Simulation summary

We ran MACE-MPA-0 (machine-learned potential) on Zn3Rh3Ir3VTa2 [Imm2] and found that its bulk modulus is 245 GPa.